| Crystal | Space group | Case | Method | Remark | Result |
|---|---|---|---|---|---|
| ordered CdS₀.₂₅Se₀.₅Te₀.₂₅ | P3m1, No. 156 | - | HSE06 hybrid DFT | - | computed band gap 0.91 eV |
| HfF₂I₂ | Cmmm, No. 65 | - | PET-OMAD-S+D3(BJ) (machine-learned potential) | - | volume 29.4 Å³/atom |
| MnVO3 | R3c | - | rev-vdW-DF2 | doubtful: it includes the strain energy of another functional's geometry | energy of formation -2.10 eV/atom |
| SnInAg₆ | P4/mmm, No. 123 | +1.5% biaxial strain in the (001) plane | GGA-PBEsol | doubtful | density of states within about 0.2 eV of the Fermi level 0.328 states/eV per atom |